Cl|Si1Ge2Si1|H at +3% strain with 4×10¹² electrons per cm² by LDA (charged gate) → Stark shift of the gap -8 meV, gate voltage -0.545 V, capacitance-equivalent thickness 2.11 nm
CH3|Si4|CH3 at −2% strain with 5×10¹² electrons per cm² by LDA (charged gate) → Stark shift of the gap -33 meV, gate voltage 1.87 V, capacitance-equivalent thickness 1.77 nm
NC|Si2|CN at +2% strain with 20×10¹² holes per cm² by LDA (rigid bands) → Stark shift of the gap -2 meV, gate voltage -5.89 V, capacitance-equivalent thickness 1.69 nm